Computed values

Compound, Symmetry, Functional, Remark, Energy of mixing from Cs3KAu2P2 and Cs3RbAu2P2 in the Pm structure [meV/atom]
Au4KRbCs6P4, Cm, r²SCANh, doubtful: it includes the strain energy of another functional's geometry, -0.229